DFT results

According to r2SCAN meta-GGA, B2AsN in R3m (remark: doubtful: the cell is unstable against strain in DFT) has a stiffness matrix element C11 of 230.0 GPa, a stiffness matrix element C12 of 222.6 GPa, a stiffness matrix element C13 of 72.53 GPa, a stiffness matrix element C33 of 549.5 GPa and a stiffness matrix element C44 of 119.3 GPa. According to PET-OMat-S (machine-learned potential), Ca in I4/mmm has a stiffness matrix element C11 of 12.62 GPa, a stiffness matrix element C12 of 18.18 GPa, a stiffness matrix element C13 of 14.68 GPa, a stiffness matrix element C33 of 18.83 GPa and a stiffness matrix element C44 of 12.91 GPa. At the GGA-PBEsol level, MnPtGe in P63/mmc shows a stiffness matrix element C11 of 248.8 GPa, a stiffness matrix element C12 of 177.1 GPa, a stiffness matrix element C13 of 86.48 GPa, a stiffness matrix element C33 of 204.0 GPa, a stiffness matrix element C44 of 27.57 GPa and a Poisson's ratio (Voigt–Reuss–Hill average) of 0.383. According to GGA-PBEsol, La2Pd4GaAl3 in P-4m2 has a stiffness matrix element C11 of 155.8 GPa, a stiffness matrix element C12 of 64.60 GPa, a stiffness matrix element C13 of 96.22 GPa, a stiffness matrix element C33 of 141.1 GPa and a stiffness matrix element C44 of 20.92 GPa. At the r²SCAN+D3(BJ) level, CH4N2O in P4/nmm shows a stiffness matrix element C11 of 39.14 GPa, a stiffness matrix element C12 of 14.36 GPa, a stiffness matrix element C13 of 16.63 GPa, a stiffness matrix element C33 of 70.01 GPa and a stiffness matrix element C44 of -1.43 GPa. According to MACE-MPA-0 (machine-learned potential), In2Li2SrP2 in R-3m has a stiffness matrix element C11 of 61.81 GPa, a stiffness matrix element C12 of 29.41 GPa, a stiffness matrix element C13 of 13.03 GPa, a stiffness matrix element C33 of 47.18 GPa and a stiffness matrix element C44 of -2.21 GPa. At the PET-OMat-S (machine-learned potential) level, B4NP2Sb in P3m1 shows a stiffness matrix element C11 of -370.4 GPa, a stiffness matrix element C12 of 713.1 GPa, a stiffness matrix element C13 of 57.64 GPa, a stiffness matrix element C33 of 395.7 GPa and a stiffness matrix element C44 of 5.70 GPa. According to PET-OMat-S (machine-learned potential), Li4Zn5 in I4/mmm has a stiffness matrix element C11 of 83.92 GPa, a stiffness matrix element C12 of -2.26 GPa, a stiffness matrix element C13 of 29.50 GPa, a stiffness matrix element C33 of 61.93 GPa and a stiffness matrix element C44 of 37.62 GPa. According to PET-OMAD-S+D3(BJ) (machine-learned potential), KScSe2 in P3m1 (remark: doubtful: the cell is unstable against strain in DFT) has a stiffness matrix element C11 of 67.20 GPa, a stiffness matrix element C12 of 25.85 GPa, a stiffness matrix element C13 of 25.40 GPa, a stiffness matrix element C33 of 102.8 GPa and a stiffness matrix element C44 of -32.19 GPa. At the SevenNet-l3i5+D3(BJ) (machine-learned potential) level, CO2 in P42/mnm shows a stiffness matrix element C11 of 6.41 GPa, a stiffness matrix element C12 of 8.33 GPa, a stiffness matrix element C13 of 7.16 GPa, a stiffness matrix element C33 of 24.12 GPa and a stiffness matrix element C44 of 6.99 GPa. At the PET-OMat-S (machine-learned potential) level, Mn2CuPb in F-43m shows a stiffness matrix element C11 of 24.80 GPa, a stiffness matrix element C12 of 39.04 GPa and a stiffness matrix element C44 of 30.99 GPa. At the GGA-PBEsol level, Ta8Si in I4/mmm (remark: doubtful: the cell is unstable against strain in DFT) shows a stiffness matrix element C11 of 194.6 GPa, a stiffness matrix element C12 of 262.3 GPa, a stiffness matrix element C13 of 168.0 GPa, a stiffness matrix element C33 of 272.9 GPa and a stiffness matrix element C44 of 89.75 GPa. According to MACE-MPA-0 (machine-learned potential), NpCuNO in P4/nmm has a stiffness matrix element C11 of 267.3 GPa, a stiffness matrix element C12 of 81.33 GPa, a stiffness matrix element C13 of 119.6 GPa, a stiffness matrix element C33 of 299.0 GPa and a stiffness matrix element C44 of -175.5 GPa. According to r2SCAN meta-GGA, LaSn in Pm-3m (remark: doubtful: the cell is unstable against strain in DFT) has a stiffness matrix element C11 of -12.42 GPa, a stiffness matrix element C12 of 86.32 GPa and a stiffness matrix element C44 of -23.26 GPa. At the PET-OMat-S (machine-learned potential) level, Pd6S in R-3m shows a stiffness matrix element C11 of 148.6 GPa, a stiffness matrix element C12 of 183.1 GPa, a stiffness matrix element C13 of 111.5 GPa, a stiffness matrix element C33 of 250.5 GPa and a stiffness matrix element C44 of 6.13 GPa. At the EAM (force field) level, Pt6Al in R-3 shows a stiffness matrix element C11 of 211.4 GPa, a stiffness matrix element C12 of 152.6 GPa, a stiffness matrix element C13 of 130.5 GPa, a stiffness matrix element C33 of 254.7 GPa and a stiffness matrix element C44 of -5.20 GPa. At the GGA-PBEsol level, Tl2MnF4 in I4/mmm (remark: doubtful: the cell is unstable against strain in DFT) shows a stiffness matrix element C11 of 81.14 GPa, a stiffness matrix element C12 of 33.58 GPa, a stiffness matrix element C13 of 37.99 GPa, a stiffness matrix element C33 of 79.94 GPa and a stiffness matrix element C44 of -1.53 GPa. At the r2SCAN meta-GGA level, Fe3Al2Sn in P-3m1 (remark: doubtful) shows a stiffness matrix element C11 of 191.6 GPa, a stiffness matrix element C12 of 93.32 GPa, a stiffness matrix element C13 of 50.21 GPa, a stiffness matrix element C33 of 286.5 GPa, a stiffness matrix element C44 of 13.60 GPa and an atomic orbital magnetic moment (most magnetic element) of 0.067 Bohr magnetons. At the MACE-MPA-0 (machine-learned potential) level, LaCu2As2 in P-3m1 shows a stiffness matrix element C11 of 126.4 GPa, a stiffness matrix element C12 of 42.70 GPa, a stiffness matrix element C13 of 52.10 GPa, a stiffness matrix element C33 of 132.8 GPa and a stiffness matrix element C44 of -5.33 GPa. At the DFT-LDA level, NaBe4As3 in P4/mmm (remark: doubtful: the cell is unstable against strain in DFT) shows a stiffness matrix element C11 of 159.9 GPa, a stiffness matrix element C12 of 4.40 GPa, a stiffness matrix element C13 of 20.03 GPa, a stiffness matrix element C33 of 84.20 GPa and a stiffness matrix element C44 of -8.55 GPa. According to PET-OMat-S (machine-learned potential), Li2MgBeN2 in R3m (remark: doubtful: the cell is unstable against strain in DFT) has a stiffness matrix element C11 of 115.6 GPa, a stiffness matrix element C12 of 143.6 GPa, a stiffness matrix element C13 of 60.68 GPa, a stiffness matrix element C33 of 218.1 GPa and a stiffness matrix element C44 of 73.97 GPa. According to r2SCAN meta-GGA, SrPdP2O6 in R3 (remark: doubtful: the cell is unstable against strain in DFT) has a stiffness matrix element C11 of 43.13 GPa, a stiffness matrix element C12 of 26.94 GPa, a stiffness matrix element C13 of 3.91 GPa, a stiffness matrix element C33 of 19.06 GPa and a stiffness matrix element C44 of -11.23 GPa. At the PET-MAD-S 1.6 (machine-learned potential) level, Sc2W in I4/mmm (remark: doubtful: the cell is unstable against strain in DFT) shows a stiffness matrix element C11 of 66.88 GPa, a stiffness matrix element C12 of 107.5 GPa, a stiffness matrix element C13 of 58.12 GPa, a stiffness matrix element C33 of 104.0 GPa and a stiffness matrix element C44 of 44.55 GPa. According to EAM (force field), TiNiAl3 in P3m1 has a stiffness matrix element C11 of 48.99 GPa, a stiffness matrix element C12 of 73.89 GPa, a stiffness matrix element C13 of 47.31 GPa, a stiffness matrix element C33 of 106.9 GPa and a stiffness matrix element C44 of 8.63 GPa. At the r2SCAN meta-GGA level, Zr8CuNiGa2 in P422 (remark: doubtful: the cell is unstable against strain in DFT) shows a stiffness matrix element C11 of 158.4 GPa, a stiffness matrix element C12 of 108.0 GPa, a stiffness matrix element C13 of 88.38 GPa, a stiffness matrix element C33 of 140.6 GPa and a stiffness matrix element C44 of 33.47 GPa. At the MACE-MPA-0 (machine-learned potential) level, Zr8Cr in I4/mmm shows a stiffness matrix element C11 of 47.77 GPa, a stiffness matrix element C12 of 130.2 GPa, a stiffness matrix element C13 of 68.30 GPa, a stiffness matrix element C33 of 100.7 GPa and a stiffness matrix element C44 of 29.63 GPa. According to PET-OMat-S (machine-learned potential), RuNi3Si2 in P-6m2 has a stiffness matrix element C11 of 162.2 GPa, a stiffness matrix element C12 of 377.7 GPa, a stiffness matrix element C13 of 124.8 GPa, a stiffness matrix element C33 of 315.0 GPa and a stiffness matrix element C44 of 11.31 GPa. At the PET-OMat-S (machine-learned potential) level, SrMgHg2In2 in P-3m1 (remark: doubtful: the cell is unstable against strain in DFT) shows a stiffness matrix element C11 of 54.96 GPa, a stiffness matrix element C12 of 38.71 GPa, a stiffness matrix element C13 of 21.17 GPa, a stiffness matrix element C33 of 41.74 GPa and a stiffness matrix element C44 of 0.21 GPa. According to PET-OMat-S (machine-learned potential), ScPd3B in Pm-3m (on the lattice of LaPd3B) has a stiffness matrix element C11 of 130.5 GPa, a stiffness matrix element C12 of 51.71 GPa and a stiffness matrix element C44 of -8.31 GPa. According to GGA-PBEsol, InGa2BN4 in R3m (remark: doubtful: the cell is unstable against strain in DFT) has a stiffness matrix element C11 of -66.69 GPa, a stiffness matrix element C12 of 476.4 GPa, a stiffness matrix element C13 of 103.2 GPa, a stiffness matrix element C33 of 466.4 GPa and a stiffness matrix element C44 of 53.06 GPa. According to MACE-MPA-0 (machine-learned potential), ScAu4As2 in P42/mnm has a stiffness matrix element C11 of 50.53 GPa, a stiffness matrix element C12 of 60.70 GPa, a stiffness matrix element C13 of 55.66 GPa, a stiffness matrix element C33 of 103.8 GPa and a stiffness matrix element C44 of 0.75 GPa. According to GGA-PBEsol, Ag2PtF6 in P-3m1 (remark: doubtful: the cell is unstable against strain in DFT) has a stiffness matrix element C11 of 93.61 GPa, a stiffness matrix element C12 of 56.59 GPa, a stiffness matrix element C13 of 48.06 GPa, a stiffness matrix element C33 of 67.73 GPa and a stiffness matrix element C44 of -7.13 GPa.